TiN(100) (Fm-3m) on top of Ca4Al6O13(100) (I-43m) by r²SCAN+rVV10 (remark: this method failed a lab check: work of separation) → work of separation (WoS) 0.820 J/m²
ThRh3(110) (Pm-3m) on top of Pt2Si(112) (I4/mmm) by r²SCAN+rVV10 → work of separation (WoS) 4.36 J/m², shortest interatomic distance across the interface 2.34 Å, ΔΦ (ThRh3 relative to Pt2Si) -0.975 eV
Fm-3m PbS(100) on P63/mmc Li3P(0001), fit 4 by r²SCAN+rVV10 → work of separation (WoS) 0.592 J/m², shortest interatomic distance across the interface 2.37 Å, interface dipole (ID) 1.17 eV
Li2ZrF6(10-10) (P-31m) on top of HfO2(110) (Pca2_1) by r²SCAN+rVV10 → work of separation (WoS) 1.20 J/m², shortest interatomic distance across the interface 1.86 Å, interface dipole (ID) -0.573 eV
Ar(111) (Fm-3m) on top of Ge(111) (Fd-3m), lattice match 3 by r²SCAN+rVV10 → work of separation (WoS) 0.148 J/m², shortest interatomic distance across the interface 3.62 Å, interface dipole (ID) -0.235 eV
MnSb(10-10) (P6_3/mmc) on top of Ba2CaWO6(112) (I4/m) by r²SCAN+rVV10 (remark: this method failed a lab check: work of separation) → work of separation (WoS) 0.987 J/m²
P-3m1 Ag2F(01-11) on Fm-3m CaO(100) by r²SCAN+rVV10 (remark: this method failed a lab check: work of separation) → work of separation (WoS) 0.924 J/m²
MoTe2(0001) (P6_3/mmc) on top of MgH2(110) (P4_2/mnm), lattice match 2 by r²SCAN+rVV10 → work of separation (WoS) 0.273 J/m², shortest interatomic distance across the interface 2.95 Å, interface dipole (ID) 0.130 eV
GeO2(100) (P4_2/mnm) on top of SnO2(110) (P4_2/mnm) by r²SCAN+rVV10 → work of separation (WoS) 1.21 J/m², shortest interatomic distance across the interface 1.81 Å, interface dipole (ID) 0.602 eV
SrF2(110) (Fm-3m) on top of SiGe(110) (F-43m), lattice match 2 by r²SCAN+rVV10 → work of separation (WoS) 0.223 J/m², shortest interatomic distance across the interface 3.08 Å, interface dipole (ID) -0.207 eV
PbS(100) (Fm-3m) on top of LaCuOSe(100) (P4/nmm) by r²SCAN+rVV10 → work of separation (WoS) 0.706 J/m², shortest interatomic distance across the interface 2.77 Å, interface dipole (ID) 0.545 eV
TiO2(110) (P4_2/mnm) on top of In4Sn3O12(01-1) (P-1) by r²SCAN+rVV10 → work of separation (WoS) 1.28 J/m², shortest interatomic distance across the interface 1.88 Å, interface dipole (ID) 0.0685 eV
Nb2B3(010) (Cmcm) on top of PtCoO2(01-12) (R-3m) by r²SCAN+rVV10 → work of separation (WoS) 3.80 J/m², shortest interatomic distance across the interface 2.00 Å, ΔΦ (Nb2B3 relative to PtCoO2) -0.677 eV
CaO(100) (Fm-3m) on top of La2O2Se(0001) (P-3m1) by r²SCAN+rVV10 → work of separation (WoS) 1.05 J/m², shortest interatomic distance across the interface 2.33 Å, interface dipole (ID) -0.729 eV
Fm-3m LaTe(100) on Fm-3m SnTe(100) by r²SCAN+rVV10 (remark: this method failed a lab check: work of separation) → work of separation (WoS) 0.961 J/m²
P4/mmm TaRu(111) on P-3m1 CaMg2As2(10-11) by r²SCAN+rVV10 (remark: this method failed a lab check: work of separation) → work of separation (WoS) 2.24 J/m²